Computed values

With HSE06 on r2SCAN geometries, we obtain for a Zn atom (bonded to 4 O at 1.90 to 2.05 Å) in low-density non-crystalline InGaZnO4 (mass density 5.53 g/cm³) (defect-free, quenched sample 4) (remark: such values missed their lab check; a learned potential made the glass) a C_Q(⁶⁷Zn) of 23.4 MHz.